Simulation summary

bare Ru(0001) vs. a-SiO2 (4.1 OH/nm²), initial uptake of MoCl5 after the inhibitor bis(dimethylamino)dimethylsilane (100 Pa; a full layer wherever it stays), precursor supplied at 10 Pa / transition-state theory on rev-vdW-DF2//r²SCAN+rVV10 (no better than guessing on published processes) (remark: this method missed its lab check on sticking probabilities; first steps on ideal surfaces, not a film's selectivity; one patch of a glass that a learned potential made; the slab has a lower form; this approach missed its lab check on selectivity; uptake on Ru(0001) is rough) / log10[uptake rate on Ru(0001) / uptake rate on SiO2] at 250 °C 9.2